Relaxed structures from a DFT study of an Al vacancy near the interface of pseudomorphic Al0.25Ga0.75N on GaN(0001)

They can include metastable forms and reference structures, such as a clean host or a free molecule. Learned potentials proposed many of the starting structures, and made any amorphous part.

A periodic cell (Al19Ga140N160, net moment 3 μB), relaxed in r2SCAN:
319
Lattice="12.7344 0 0 0 11.0283 0 0 0 25.7721" pbc="T T T"
N 6.353 7.35 0.647
N 3.173 1.832 0.67
N 6.355 1.838 0.705
N 9.536 1.837 0.66
N 12.722 1.838 0.716
N 1.577 4.591 0.721
N 4.765 4.59 0.711
N 7.944 4.597 0.698
N 11.13 4.59 0.714
N 9.531 7.35 0.694
N 3.171 7.351 0.714
N 12.72 7.352 0.676
N 1.581 10.106 0.718
N 4.768 10.101 0.69
N 7.938 10.101 0.687
N 11.127 10.108 0.716
Ga 1.584 0.92 1.343
Ga 4.762 0.914 1.331
Ga 7.95 0.915 1.326
Ga 11.123 0.922 1.339
Ga 3.172 3.665 1.341
Ga 6.357 3.673 1.345
Ga 9.534 3.668 1.334
Ga 1.573 6.434 1.344
Ga 4.769 6.433 1.335
Ga 7.939 6.436 1.331
Ga 11.129 6.435 1.334
Ga 3.176 9.19 1.345
Ga 6.354 9.179 1.332
Ga 9.532 9.187 1.335
Ga 12.72 9.184 1.344
Ga 12.72 3.673 1.355
N 1.585 0.918 3.296
N 4.766 0.915 3.287
N 7.952 0.915 3.284
N 11.131 0.919 3.293
N 3.176 3.671 3.295
N 6.359 3.673 3.295
N 9.54 3.672 3.289
N 12.725 3.674 3.304
N 1.582 6.433 3.297
N 4.77 6.432 3.289
N 7.947 6.432 3.286
N 11.133 6.433 3.29
N 3.177 9.189 3.296
N 6.358 9.184 3.286
N 9.54 9.188 3.289
N 12.725 9.187 3.297
Ga 3.177 1.835 3.935
Ga 6.36 1.833 3.926
Ga 9.54 1.836 3.932
Ga 12.726 1.835 3.935
Ga 1.585 4.593 3.934
Ga 4.768 4.593 3.93
Ga 7.951 4.594 3.929
Ga 11.131 4.594 3.931
Ga 6.359 7.35 3.934
Ga 3.176 7.35 3.931
Ga 9.541 7.35 3.928
Ga 12.725 7.35 3.936
Ga 1.584 10.107 3.933
Ga 4.769 10.107 3.931
Ga 7.95 10.106 3.927
Ga 11.132 10.107 3.929
N 3.18 1.836 5.888
N 6.363 1.836 5.882
N 9.546 1.837 5.886
N 12.731 1.836 5.889
N 1.589 4.594 5.888
N 4.771 4.594 5.885
N 7.955 4.594 5.884
N 11.138 4.594 5.886
N 3.18 7.351 5.886
N 6.363 7.351 5.886
N 9.546 7.35 5.883
N 12.73 7.35 5.889
N 1.588 10.107 5.888
N 4.772 10.107 5.885
N 7.954 10.107 5.882
N 11.138 10.107 5.885
Ga 1.589 0.917 6.527
Ga 4.772 0.917 6.525
Ga 7.954 0.917 6.522
Ga 11.139 0.917 6.524
Ga 3.18 3.675 6.526
Ga 6.363 3.674 6.523
Ga 9.547 3.675 6.524
Ga 12.731 3.675 6.526
Ga 1.589 6.432 6.527
Ga 4.771 6.432 6.525
Ga 7.956 6.432 6.524
Ga 11.138 6.432 6.525
Ga 3.18 9.188 6.527
Ga 6.364 9.189 6.525
Ga 9.547 9.188 6.524
Ga 12.731 9.189 6.526
N 1.593 0.917 8.482
N 4.775 0.918 8.478
N 7.959 0.917 8.475
N 11.145 0.917 8.477
N 0.003 3.675 8.483
N 3.183 3.676 8.479
N 6.367 3.675 8.479
N 9.552 3.676 8.478
N 1.593 6.432 8.481
N 4.775 6.433 8.478
N 7.96 6.432 8.478
N 11.144 6.434 8.479
N 0.002 9.189 8.481
N 3.184 9.189 8.482
N 6.367 9.19 8.478
N 9.552 9.189 8.479
Ga 0.001 1.836 9.119
Ga 3.185 1.839 9.119
Ga 6.368 1.835 9.115
Ga 9.552 1.835 9.111
Ga 1.595 4.596 9.123
Ga 4.774 4.596 9.117
Ga 7.96 4.594 9.117
Ga 11.145 4.596 9.116
Ga 9.553 7.35 9.117
Ga 0.003 7.351 9.12
Ga 3.185 7.35 9.121
Ga 6.367 7.352 9.116
Ga 1.593 10.108 9.123
Ga 4.776 10.109 9.12
Ga 7.959 10.109 9.117
Ga 11.145 10.108 9.119
N 0.006 1.835 11.075
N 3.188 1.842 11.072
N 6.371 1.833 11.069
N 9.558 1.833 11.062
N 1.602 4.599 11.081
N 4.776 4.6 11.071
N 7.965 4.594 11.073
N 11.15 4.599 11.071
N 3.19 7.349 11.077
N 9.558 7.347 11.072
N 0.009 7.351 11.075
N 6.371 7.353 11.067
N 1.597 10.11 11.079
N 4.78 10.11 11.075
N 7.964 10.11 11.071
N 11.151 10.107 11.074
Ga 1.6 0.92 11.717
Ga 4.778 0.92 11.715
Ga 7.965 0.92 11.711
Ga 11.147 0.917 11.713
Ga 0.008 3.676 11.704
Ga 3.192 3.678 11.723
Ga 6.364 3.674 11.696
Ga 9.562 3.67 11.7
Ga 1.601 6.437 11.726
Ga 4.783 6.435 11.718
Ga 7.962 6.435 11.709
Ga 11.151 6.435 11.717
Ga 0.006 9.188 11.72
Ga 3.189 9.186 11.713
Ga 6.373 9.191 11.713
Ga 9.557 9.188 11.704
N 6.359 3.674 13.641
N 1.634 0.938 13.677
N 4.75 0.939 13.671
N 7.998 0.941 13.667
N 11.122 0.932 13.672
N 9.572 3.635 13.653
N 0.015 3.677 13.652
N 3.198 3.65 13.687
N 7.934 6.448 13.669
N 1.583 6.457 13.692
N 4.82 6.455 13.679
N 11.186 6.454 13.68
N 0.01 9.155 13.679
N 3.192 9.181 13.662
N 6.377 9.16 13.668
N 9.56 9.182 13.651
Ga 7.969 4.576 14.245
Ga 0.009 1.838 14.291
Al 3.195 1.843 14.281
Ga 6.374 1.838 14.292
Al 9.561 1.836 14.272
Ga 1.602 4.599 14.3
Ga 4.788 4.61 14.312
Ga 11.155 4.595 14.286
Ga 9.554 7.345 14.296
Al 0.016 7.355 14.287
Ga 3.212 7.35 14.325
Al 6.378 7.364 14.276
Ga 1.604 10.109 14.297
Ga 4.784 10.112 14.297
Ga 7.971 10.111 14.292
Ga 11.149 10.104 14.297
N 9.569 1.836 16.163
N 0.008 1.876 16.248
N 3.191 1.856 16.174
N 6.372 1.873 16.247
N 7.941 4.513 16.178
N 11.19 4.58 16.241
N 0.027 7.355 16.182
N 6.386 7.383 16.17
N 4.742 10.104 16.236
N 8.018 10.098 16.232
N 1.573 4.588 16.259
N 4.825 4.613 16.29
N 3.24 7.378 16.309
N 9.547 7.363 16.266
N 1.635 10.093 16.254
N 11.119 10.081 16.255
Ga 1.609 0.93 16.848
Ga 7.978 0.92 16.849
Ga 11.142 0.918 16.848
Al 0.011 3.68 16.849
Al 6.383 3.673 16.843
Ga 9.566 3.666 16.828
Ga 7.922 6.369 16.827
Ga 4.775 0.926 16.856
Ga 3.196 3.684 16.856
Ga 1.616 6.445 16.871
Ga 11.165 6.437 16.853
Ga 4.88 6.474 16.927
Ga 0.011 9.188 16.858
Al 3.204 9.201 16.86
Ga 6.385 9.214 16.901
Al 9.548 9.174 16.854
N 0.009 3.69 18.743
N 6.386 3.705 18.738
N 9.555 9.163 18.747
N 1.623 0.955 18.807
N 4.726 1.005 18.807
N 8.023 0.98 18.8
N 11.108 0.953 18.807
N 3.181 3.669 18.817
N 9.554 3.688 18.79
N 1.621 6.477 18.833
N 11.239 6.463 18.804
N 0.009 9.169 18.817
N 3.187 9.215 18.752
N 6.365 9.361 18.762
N 4.949 6.495 19.052
Ga 6.387 1.843 19.396
Al 3.173 1.859 19.413
Al 9.551 1.871 19.404
Ga 12.733 1.856 19.41
Ga 1.587 4.613 19.426
Ga 11.157 4.615 19.409
Ga 7.952 4.692 19.364
Al 0.038 7.373 19.418
Ga 1.6 10.128 19.417
Ga 4.794 10.143 19.382
Ga 7.952 10.107 19.382
Ga 11.131 10.112 19.412
Ga 4.793 4.531 19.455
Ga 9.602 7.341 19.476
Ga 3.213 7.427 19.48
N 6.219 6.788 19.697
N 6.227 7.196 21.081
N 3.161 1.832 21.303
N 9.54 1.846 21.295
N 7.907 4.58 21.332
N 12.718 7.359 21.308
N 6.358 1.872 21.36
N 12.722 1.882 21.37
N 4.774 4.532 21.396
N 1.542 4.58 21.383
N 11.165 4.584 21.37
N 3.141 7.399 21.416
N 9.55 7.412 21.433
N 1.605 10.095 21.376
N 4.706 10.095 21.354
N 7.979 10.078 21.355
N 11.096 10.101 21.371
Ga 6.33 9.178 21.839
Ga 7.941 6.425 21.911
Ga 1.578 0.922 21.979
Ga 4.756 0.924 21.963
Ga 7.952 0.918 21.958
Ga 11.124 0.932 21.971
Ga 3.147 3.644 21.993
Al 6.356 3.665 21.969
Ga 9.538 3.677 21.957
Al 12.717 3.677 21.979
Ga 1.547 6.436 21.995
Ga 4.681 6.377 21.993
Ga 11.146 6.435 21.995
Al 3.16 9.205 21.988
Al 9.538 9.213 21.986
Ga 12.716 9.191 21.981
N 6.346 9.113 23.836
N 1.61 0.938 23.935
N 4.728 0.934 23.922
N 7.977 0.933 23.917
N 11.093 0.942 23.928
N 3.163 3.628 23.944
N 9.53 3.639 23.916
N 6.355 3.672 23.859
N 12.717 3.675 23.871
N 1.535 6.449 23.946
N 4.787 6.443 23.923
N 11.163 6.449 23.944
N 7.888 6.457 23.876
N 12.717 9.15 23.937
N 3.162 9.191 23.875
N 9.538 9.199 23.872
Al 3.17 1.828 24.547
Ga 6.355 1.836 24.525
Al 9.532 1.836 24.532
Ga 12.719 1.842 24.537
Ga 1.568 4.588 24.545
Ga 4.765 4.578 24.535
Ga 7.937 4.597 24.517
Ga 11.128 4.588 24.536
Al 6.346 7.346 24.521
Ga 3.16 7.359 24.538
Ga 9.526 7.358 24.509
Ga 1.577 10.108 24.541
Ga 4.766 10.094 24.503
Ga 7.932 10.094 24.499
Ga 11.123 10.112 24.538
Al 12.715 7.354 24.555

A periodic cell (Al19Ga140N160, charge +4, net moment 1 μB), relaxed in HSE06:
319
Lattice="12.7344 0 0 0 11.0283 0 0 0 25.7721" pbc="T T T"
N 6.353 7.351 0.637
N 3.171 1.834 0.677
N 6.355 1.838 0.72
N 9.535 1.837 0.674
N 12.719 1.837 0.718
N 1.575 4.591 0.721
N 4.763 4.595 0.71
N 7.942 4.602 0.695
N 11.129 4.593 0.718
N 9.526 7.349 0.695
N 3.171 7.35 0.712
N 12.716 7.351 0.674
N 1.578 10.105 0.72
N 4.761 10.105 0.723
N 7.946 10.106 0.718
N 11.124 10.105 0.716
Ga 1.582 0.92 1.362
Ga 4.756 0.923 1.367
Ga 7.952 0.923 1.366
Ga 11.124 0.92 1.361
Ga 3.168 3.668 1.36
Ga 6.354 3.678 1.366
Ga 9.535 3.672 1.355
Ga 12.72 3.672 1.375
Ga 1.57 6.433 1.359
Ga 4.768 6.436 1.354
Ga 7.935 6.437 1.354
Ga 11.129 6.434 1.356
Ga 3.165 9.186 1.375
Ga 6.353 9.177 1.358
Ga 9.54 9.184 1.37
Ga 12.719 9.182 1.363
N 1.585 0.92 3.303
N 4.766 0.919 3.305
N 7.952 0.918 3.304
N 11.131 0.919 3.302
N 3.176 3.674 3.301
N 6.36 3.677 3.303
N 9.539 3.675 3.297
N 12.724 3.676 3.311
N 1.581 6.434 3.3
N 4.771 6.435 3.295
N 7.946 6.435 3.294
N 11.131 6.435 3.297
N 3.175 9.189 3.309
N 6.359 9.184 3.297
N 9.541 9.187 3.305
N 12.724 9.188 3.303
Ga 6.359 1.839 3.947
Ga 9.543 1.839 3.949
Ga 12.726 1.836 3.947
Ga 1.584 4.595 3.946
Ga 4.767 4.596 3.945
Ga 7.951 4.597 3.946
Ga 11.132 4.596 3.945
Ga 3.176 7.35 3.946
Ga 9.541 7.35 3.948
Ga 12.725 7.351 3.948
Ga 1.582 10.11 3.947
Ga 4.769 10.108 3.947
Ga 7.95 10.107 3.947
Ga 11.134 10.109 3.947
Ga 3.175 1.838 3.951
Ga 6.359 7.351 3.952
N 3.181 1.839 5.898
N 6.364 1.841 5.896
N 9.548 1.841 5.897
N 12.732 1.838 5.896
N 1.59 4.596 5.895
N 4.773 4.597 5.896
N 7.956 4.598 5.896
N 11.138 4.597 5.896
N 3.182 7.352 5.895
N 6.365 7.352 5.9
N 9.546 7.352 5.897
N 12.731 7.352 5.897
N 1.589 10.11 5.896
N 4.774 10.109 5.896
N 7.955 10.109 5.897
N 11.139 10.109 5.896
Ga 1.589 0.919 6.53
Ga 4.773 0.92 6.529
Ga 7.956 0.92 6.527
Ga 11.141 0.92 6.528
Ga 3.181 3.678 6.529
Ga 6.365 3.679 6.531
Ga 9.547 3.679 6.531
Ga 12.733 3.677 6.528
Ga 1.59 6.433 6.528
Ga 4.773 6.434 6.532
Ga 7.957 6.434 6.534
Ga 11.14 6.434 6.531
Ga 3.181 9.191 6.529
Ga 6.364 9.191 6.533
Ga 9.548 9.19 6.531
Ga 12.733 9.191 6.528
N 1.595 0.921 8.486
N 4.777 0.921 8.487
N 7.961 0.921 8.485
N 11.146 0.922 8.485
N 0.004 3.679 8.488
N 3.186 3.679 8.486
N 6.371 3.68 8.494
N 9.552 3.68 8.491
N 1.596 6.435 8.486
N 4.78 6.436 8.492
N 7.962 6.435 8.497
N 11.145 6.437 8.492
N 0.005 9.192 8.485
N 3.186 9.192 8.488
N 6.369 9.191 8.493
N 9.554 9.19 8.494
Ga 0.005 1.839 9.109
Ga 3.186 1.841 9.108
Ga 6.369 1.838 9.108
Ga 9.555 1.839 9.104
Ga 1.597 4.599 9.112
Ga 4.775 4.597 9.11
Ga 7.963 4.598 9.117
Ga 11.148 4.597 9.107
Ga 0.008 7.356 9.107
Ga 3.186 7.354 9.11
Ga 6.37 7.354 9.115
Ga 9.555 7.352 9.115
Ga 1.595 10.113 9.111
Ga 4.776 10.113 9.11
Ga 7.961 10.114 9.107
Ga 11.151 10.113 9.107
N 0.011 1.839 11.076
N 3.19 1.844 11.073
N 6.373 1.839 11.077
N 9.561 1.84 11.069
N 1.605 4.602 11.081
N 4.779 4.6 11.08
N 7.968 4.601 11.1
N 11.153 4.598 11.076
N 0.016 7.356 11.073
N 3.193 7.353 11.078
N 6.378 7.355 11.095
N 9.56 7.351 11.097
N 1.6 10.113 11.078
N 4.781 10.114 11.079
N 7.965 10.117 11.076
N 11.159 10.115 11.074
Ga 1.603 0.922 11.695
Ga 4.777 0.925 11.691
Ga 7.969 0.929 11.688
Ga 11.154 0.924 11.69
Ga 0.015 3.677 11.681
Ga 3.19 3.677 11.699
Ga 6.364 3.674 11.678
Ga 9.57 3.671 11.682
Ga 1.604 6.438 11.7
Ga 4.777 6.434 11.691
Ga 7.967 6.438 11.697
Ga 11.168 6.434 11.684
Ga 0.013 9.192 11.695
Ga 3.189 9.19 11.687
Ga 6.373 9.203 11.685
Ga 9.565 9.205 11.668
N 0.017 3.68 13.646
N 9.572 9.21 13.637
N 1.635 0.938 13.672
N 4.752 0.943 13.669
N 8.001 0.949 13.667
N 11.13 0.942 13.668
N 3.198 3.65 13.682
N 9.575 3.639 13.668
N 6.363 3.673 13.654
N 1.588 6.455 13.684
N 4.812 6.45 13.676
N 11.207 6.45 13.669
N 0.017 9.158 13.673
N 3.194 9.184 13.656
N 6.377 9.177 13.669
N 7.946 6.456 13.752
Al 9.571 1.833 14.246
Ga 7.971 4.542 14.206
Al 6.342 7.385 14.204
Ga 9.621 7.387 14.199
Ga 7.979 10.126 14.242
Ga 0.019 1.844 14.261
Al 3.191 1.844 14.253
Ga 6.371 1.831 14.26
Ga 1.603 4.599 14.268
Ga 4.78 4.602 14.275
Ga 11.169 4.593 14.256
Al 0.034 7.36 14.255
Ga 3.201 7.354 14.285
Ga 1.608 10.113 14.267
Ga 4.771 10.123 14.253
Ga 11.171 10.122 14.257
N 3.192 1.848 16.163
N 9.567 1.844 16.159
N 0.016 1.879 16.234
N 6.377 1.873 16.24
N 1.574 4.584 16.244
N 11.187 4.582 16.238
N 0.034 7.354 16.17
N 6.374 7.383 16.163
N 9.594 7.401 16.239
N 1.643 10.089 16.244
N 4.749 10.1 16.228
N 8.017 10.104 16.22
N 11.134 10.095 16.235
N 4.824 4.6 16.278
N 7.941 4.566 16.25
Ga 7.986 6.441 16.328
N 3.241 7.374 16.292
Ga 1.608 0.923 16.819
Ga 4.767 0.929 16.81
Ga 7.982 0.934 16.808
Ga 11.161 0.928 16.805
Al 0.019 3.675 16.822
Ga 3.184 3.671 16.818
Al 6.366 3.665 16.812
Ga 9.584 3.665 16.8
Ga 1.619 6.433 16.83
Ga 11.195 6.43 16.798
Ga 0.023 9.188 16.82
Al 3.199 9.191 16.83
Ga 6.385 9.222 16.759
Al 9.572 9.215 16.794
Ga 4.845 6.444 16.855
N 6.348 3.645 18.724
N 0.002 3.684 18.727
N 3.19 9.177 18.741
N 9.563 9.213 18.71
N 6.372 9.471 18.695
N 1.619 0.931 18.789
N 11.133 0.946 18.778
N 4.717 0.95 18.788
N 8.013 0.964 18.791
N 3.171 3.638 18.792
N 9.571 3.64 18.782
N 1.615 6.446 18.805
N 11.215 6.443 18.779
N 0.009 9.144 18.795
N 4.943 6.47 18.973
Al 3.153 1.832 19.397
Ga 6.345 1.769 19.399
Al 9.595 1.809 19.393
Ga 0.016 1.855 19.402
Ga 1.58 4.589 19.414
Ga 11.173 4.585 19.418
Al 0.07 7.353 19.398
Ga 1.593 10.113 19.406
Ga 4.706 10.14 19.409
Ga 8.019 10.15 19.409
Ga 11.198 10.155 19.4
Ga 7.943 4.207 19.505
Ga 4.752 4.459 19.459
Ga 3.165 7.396 19.472
Ga 9.9 7.56 19.494
N 6.148 6.738 19.6
N 6.19 6.92 20.847
N 3.15 1.823 21.284
N 9.553 1.837 21.277
N 12.7 7.348 21.28
N 9.519 7.39 21.325
N 11.09 10.081 21.348
N 6.354 1.858 21.354
N 12.72 1.869 21.356
N 4.764 4.511 21.377
N 7.915 4.532 21.352
N 1.536 4.572 21.364
N 11.161 4.574 21.36
N 3.119 7.394 21.394
N 1.606 10.082 21.36
N 4.71 10.085 21.357
N 7.986 10.091 21.352
Ga 7.972 6.385 21.901
Ga 1.57 0.909 21.989
Ga 11.138 0.915 21.989
Ga 4.719 0.962 21.995
Ga 7.98 0.97 21.993
Ga 3.118 3.628 22.005
Al 6.324 3.642 22.014
Ga 9.585 3.641 22.011
Al 12.723 3.66 21.987
Ga 4.611 6.35 21.987
Ga 1.524 6.421 22.005
Ga 11.162 6.409 22.006
Al 3.14 9.189 22.012
Al 9.543 9.209 22.005
Ga 12.72 9.177 21.986
Ga 6.345 9.501 22.073
N 7.881 6.46 23.824
N 1.607 0.934 23.928
N 4.724 0.935 23.927
N 7.979 0.934 23.923
N 11.09 0.934 23.924
N 3.16 3.63 23.935
N 9.532 3.635 23.929
N 6.348 3.666 23.87
N 12.713 3.672 23.865
N 1.53 6.447 23.935
N 4.791 6.449 23.887
N 11.149 6.45 23.924
N 12.714 9.145 23.923
N 3.163 9.19 23.878
N 6.348 9.153 23.91
N 9.533 9.186 23.863
Ga 7.932 4.589 24.538
Al 6.341 7.342 24.53
Ga 9.524 7.355 24.538
Al 3.158 1.833 24.57
Ga 6.351 1.834 24.567
Al 9.541 1.833 24.569
Ga 12.718 1.841 24.557
Ga 1.561 4.586 24.564
Ga 4.756 4.579 24.557
Ga 11.136 4.586 24.564
Ga 3.152 7.358 24.557
Al 12.712 7.354 24.568
Ga 1.569 10.108 24.561
Ga 4.721 10.113 24.579
Ga 7.973 10.112 24.575
Ga 11.13 10.106 24.558

A periodic cell (Al19Ga140N160, charge +3), relaxed in HSE06:
319
Lattice="12.7344 0 0 0 11.0283 0 0 0 25.7721" pbc="T T T"
N 6.353 7.351 0.633
N 3.171 1.834 0.675
N 6.354 1.838 0.716
N 9.535 1.837 0.671
N 12.719 1.838 0.717
N 1.574 4.591 0.72
N 4.763 4.595 0.708
N 7.941 4.602 0.692
N 11.129 4.593 0.716
N 9.525 7.349 0.69
N 3.17 7.351 0.709
N 12.715 7.351 0.672
N 1.578 10.105 0.717
N 4.762 10.105 0.715
N 7.945 10.105 0.71
N 11.124 10.105 0.713
Ga 9.534 3.672 1.348
Ga 4.768 6.436 1.346
Ga 7.935 6.437 1.346
Ga 11.128 6.435 1.349
Ga 6.353 9.178 1.348
Ga 1.582 0.92 1.356
Ga 4.757 0.922 1.358
Ga 7.951 0.922 1.357
Ga 11.124 0.92 1.355
Ga 3.168 3.668 1.354
Ga 6.354 3.678 1.359
Ga 12.719 3.673 1.37
Ga 1.57 6.434 1.353
Ga 3.166 9.187 1.366
Ga 9.538 9.184 1.361
Ga 12.719 9.183 1.356
N 1.585 0.92 3.3
N 4.766 0.919 3.3
N 7.952 0.918 3.299
N 11.131 0.92 3.299
N 3.176 3.675 3.298
N 6.36 3.678 3.299
N 9.538 3.676 3.293
N 12.724 3.676 3.309
N 1.581 6.435 3.297
N 4.771 6.436 3.29
N 7.946 6.435 3.289
N 11.131 6.436 3.294
N 3.175 9.19 3.304
N 6.359 9.185 3.291
N 9.54 9.187 3.3
N 12.724 9.188 3.299
Ga 3.175 1.838 3.946
Ga 6.359 1.839 3.942
Ga 9.542 1.84 3.944
Ga 12.726 1.837 3.944
Ga 1.584 4.596 3.942
Ga 4.767 4.597 3.94
Ga 7.95 4.597 3.941
Ga 11.131 4.597 3.942
Ga 3.176 7.351 3.941
Ga 6.358 7.352 3.946
Ga 9.54 7.351 3.942
Ga 12.724 7.352 3.944
Ga 1.582 10.11 3.942
Ga 4.769 10.108 3.942
Ga 7.95 10.108 3.941
Ga 11.134 10.109 3.942
N 3.181 1.84 5.894
N 6.364 1.841 5.892
N 9.547 1.841 5.894
N 12.732 1.839 5.893
N 1.589 4.597 5.892
N 4.773 4.598 5.892
N 7.956 4.599 5.892
N 11.138 4.598 5.893
N 3.182 7.352 5.891
N 6.365 7.353 5.895
N 9.546 7.352 5.893
N 12.73 7.353 5.894
N 1.589 10.111 5.892
N 4.774 10.11 5.892
N 7.955 10.11 5.892
N 11.139 10.11 5.893
Ga 1.589 0.92 6.528
Ga 4.773 0.921 6.527
Ga 7.956 0.921 6.525
Ga 11.14 0.921 6.527
Ga 3.181 3.678 6.527
Ga 6.365 3.679 6.529
Ga 9.547 3.679 6.53
Ga 12.732 3.678 6.527
Ga 1.59 6.434 6.527
Ga 4.773 6.435 6.53
Ga 7.956 6.435 6.532
Ga 11.139 6.435 6.53
Ga 3.181 9.191 6.527
Ga 6.364 9.191 6.53
Ga 9.548 9.191 6.529
Ga 12.732 9.192 6.527
N 1.595 0.922 8.484
N 4.778 0.922 8.483
N 7.961 0.922 8.482
N 11.146 0.922 8.482
N 0.004 3.68 8.487
N 3.187 3.68 8.484
N 6.371 3.681 8.49
N 9.552 3.681 8.489
N 1.596 6.436 8.483
N 4.78 6.437 8.488
N 7.962 6.436 8.492
N 11.145 6.438 8.489
N 0.005 9.193 8.483
N 3.186 9.193 8.485
N 6.369 9.192 8.488
N 9.554 9.191 8.49
Ga 0.005 1.84 9.112
Ga 3.186 1.842 9.111
Ga 6.369 1.839 9.111
Ga 9.555 1.839 9.107
Ga 1.598 4.6 9.114
Ga 4.776 4.598 9.113
Ga 7.962 4.599 9.119
Ga 11.147 4.598 9.11
Ga 0.007 7.356 9.11
Ga 3.186 7.355 9.112
Ga 6.37 7.355 9.116
Ga 9.555 7.354 9.117
Ga 1.596 10.113 9.114
Ga 4.777 10.114 9.111
Ga 7.961 10.114 9.109
Ga 11.15 10.114 9.109
N 0.011 1.84 11.075
N 3.191 1.845 11.072
N 6.373 1.84 11.075
N 9.56 1.841 11.068
N 1.605 4.603 11.081
N 4.779 4.601 11.079
N 7.968 4.603 11.097
N 11.152 4.6 11.076
N 0.016 7.357 11.073
N 3.193 7.354 11.076
N 6.378 7.356 11.088
N 9.559 7.352 11.094
N 1.601 10.114 11.078
N 4.782 10.115 11.074
N 7.966 10.118 11.072
N 11.158 10.116 11.073
Ga 1.604 0.923 11.701
Ga 4.778 0.924 11.699
Ga 7.968 0.928 11.696
Ga 11.153 0.925 11.696
Ga 0.014 3.679 11.687
Ga 3.191 3.678 11.706
Ga 6.365 3.675 11.686
Ga 9.567 3.673 11.689
Ga 1.605 6.44 11.707
Ga 4.779 6.436 11.698
Ga 7.965 6.441 11.705
Ga 11.167 6.436 11.69
Ga 0.013 9.193 11.701
Ga 3.192 9.192 11.695
Ga 6.373 9.204 11.691
Ga 9.562 9.206 11.676
N 0.017 3.682 13.647
N 9.57 9.211 13.638
N 1.636 0.939 13.672
N 4.753 0.942 13.668
N 8 0.947 13.666
N 11.13 0.944 13.669
N 9.572 3.641 13.669
N 3.2 3.651 13.683
N 6.365 3.675 13.656
N 1.589 6.457 13.686
N 4.814 6.453 13.675
N 7.945 6.459 13.74
N 11.206 6.453 13.671
N 0.017 9.16 13.674
N 3.197 9.185 13.656
N 6.377 9.177 13.66
Ga 7.969 4.551 14.218
Al 6.343 7.392 14.223
Ga 9.614 7.387 14.21
Ga 0.019 1.845 14.268
Al 3.195 1.843 14.261
Ga 6.372 1.83 14.272
Al 9.567 1.833 14.254
Ga 1.605 4.6 14.276
Ga 4.783 4.606 14.286
Ga 11.167 4.595 14.264
Al 0.034 7.362 14.262
Ga 3.206 7.357 14.296
Ga 1.612 10.113 14.276
Ga 4.779 10.12 14.276
Ga 7.971 10.122 14.266
Ga 11.168 10.122 14.265
N 3.194 1.849 16.165
N 9.566 1.847 16.162
N 0.017 1.881 16.237
N 6.378 1.873 16.242
N 1.575 4.587 16.247
N 11.187 4.584 16.241
N 0.035 7.356 16.174
N 6.374 7.391 16.16
N 9.592 7.401 16.243
N 1.644 10.09 16.246
N 4.75 10.099 16.229
N 8.017 10.104 16.221
N 11.136 10.097 16.236
N 4.824 4.603 16.281
N 7.94 4.573 16.255
N 3.244 7.374 16.297
Ga 7.975 6.453 16.36
Ga 1.611 0.924 16.825
Ga 4.769 0.92 16.83
Ga 7.98 0.926 16.828
Ga 11.158 0.931 16.811
Al 0.019 3.678 16.828
Ga 3.187 3.671 16.826
Al 6.365 3.663 16.819
Ga 9.581 3.665 16.808
Ga 1.624 6.437 16.839
Ga 11.193 6.434 16.806
Ga 0.024 9.192 16.829
Al 3.209 9.196 16.841
Al 9.566 9.221 16.805
Ga 4.859 6.453 16.871
Ga 6.385 9.234 16.887
N 6.345 3.641 18.726
N 0.001 3.69 18.731
N 3.196 9.185 18.745
N 9.567 9.228 18.713
N 1.616 0.935 18.792
N 4.706 0.96 18.795
N 8.024 0.975 18.798
N 11.136 0.954 18.781
N 3.164 3.64 18.797
N 9.572 3.649 18.787
N 11.213 6.45 18.785
N 1.619 6.452 18.811
N 0.011 9.152 18.8
N 6.376 9.322 18.757
N 4.945 6.448 18.987
Al 3.158 1.828 19.398
Ga 6.345 1.753 19.391
Al 9.588 1.808 19.395
Ga 0.016 1.857 19.403
Ga 1.581 4.595 19.416
Ga 11.17 4.591 19.419
Al 0.072 7.361 19.399
Ga 1.61 10.114 19.405
Ga 4.799 10.101 19.369
Ga 7.931 10.111 19.373
Ga 11.187 10.159 19.398
Ga 7.935 4.211 19.503
Ga 4.751 4.455 19.459
Ga 3.186 7.406 19.467
Ga 9.888 7.573 19.488
N 6.162 6.683 19.619
N 6.197 6.885 20.862
N 3.146 1.824 21.289
N 9.557 1.838 21.283
N 12.699 7.35 21.283
N 9.516 7.389 21.324
N 6.353 1.856 21.354
N 12.72 1.872 21.36
N 4.759 4.504 21.383
N 7.918 4.521 21.356
N 1.534 4.574 21.369
N 11.161 4.576 21.363
N 3.12 7.395 21.396
N 1.605 10.084 21.363
N 4.708 10.091 21.355
N 7.989 10.098 21.352
N 11.092 10.082 21.351
Ga 7.961 6.381 21.888
Ga 1.57 0.909 21.985
Ga 11.137 0.915 21.985
Ga 4.72 0.952 21.98
Ga 7.979 0.961 21.979
Ga 3.117 3.626 22.003
Al 6.323 3.635 22.009
Ga 9.583 3.639 22.007
Al 12.722 3.663 21.985
Ga 4.61 6.348 21.982
Ga 1.526 6.425 21.999
Ga 11.156 6.414 21.999
Al 3.149 9.196 22
Al 9.535 9.214 21.992
Ga 12.721 9.18 21.98
Ga 6.344 9.495 22.043
N 7.881 6.459 23.82
N 1.606 0.934 23.929
N 4.723 0.936 23.924
N 7.979 0.936 23.92
N 11.09 0.934 23.925
N 3.158 3.63 23.937
N 9.532 3.636 23.93
N 6.348 3.666 23.87
N 12.712 3.673 23.866
N 1.529 6.448 23.935
N 4.789 6.448 23.887
N 11.148 6.451 23.923
N 6.348 9.15 23.897
N 12.714 9.146 23.923
N 3.162 9.19 23.875
N 9.534 9.185 23.858
Ga 4.756 4.579 24.55
Ga 7.931 4.591 24.53
Al 6.341 7.344 24.52
Ga 3.152 7.36 24.548
Ga 9.521 7.355 24.527
Ga 11.128 10.105 24.55
Al 3.159 1.832 24.564
Ga 6.35 1.832 24.556
Al 9.539 1.833 24.561
Ga 12.718 1.84 24.552
Ga 1.561 4.587 24.559
Ga 11.135 4.588 24.557
Al 12.711 7.354 24.562
Ga 1.57 10.107 24.553
Ga 4.726 10.112 24.563
Ga 7.969 10.111 24.559
